Simulation summary

- (001)-oriented B20 cobalt monogermanide surface (space group P213, cubic), 4.6 Å thick film: DFT-PBE surface energy 1.23 J m⁻²
- (100)-oriented PdNiSi2 surface (space group Pmn21, orthorhombic), 6.8 Å thick film: DFT-PBEsol surface energy 1.80 J m⁻²
- (001)-oriented ScBN2 surface (space group C2/m, monoclinic), 4.9 Å thick film: PET-OMat-S (machine-learned potential) surface energy 0.39 J m⁻²
- (010)-oriented C54 titanium disilicide surface (space group Fddd, orthorhombic), 10.2 Å thick film: DFT-PBEsol surface energy 2.20 J m⁻²
- (11-20)-oriented ordered In0.4Ga0.2Al0.4P surface (space group R3m, rhombohedral), 8.0 Å thick film: DFT (LDA) (remark: doubtful: it includes the strain energy of another functional's geometry) surface energy 0.87 J m⁻²
- Sc2AlN3 (space group Immm), (001) surface, 13.9 Å film: PET-OMat-S+D3(BJ) (machine-learned potential) surface energy 3.13 J m⁻²
- (311)-oriented silver surface (space group Fm-3m, cubic), 12.5 Å thick film: BLYP surface energy 0.63 J m⁻² [measured: Ag (Fm-3m): mean surface energy = 1.14 J/m²]
- (001)-oriented Nb2HfO6 surface (space group P42/mnm, tetragonal), 9.0 Å thick film: DFT-PBEsol surface energy 1.06 J m⁻²
- (100)-oriented AgCuAs2S2 surface (space group Pmn21, orthorhombic), 7.6 Å thick film: DFT-PBEsol surface energy 0.43 J m⁻²
- (11-20)-oriented SnCSi surface (space group P3m1, trigonal), 3.6 Å thick film: DFT-PBEsol surface energy 1.21 J m⁻²
- (001)-oriented magnesium acetylide surface (space group I4/mmm, tetragonal), 16.9 Å thick film: SCAN (remark: doubtful: it includes the strain energy of another functional's geometry) surface energy 1.13 J m⁻²
- (110)-oriented fluorite-type nickel disilicide surface, 3.8 Å thick film: DFT-PBEsol surface energy 1.46 J m⁻²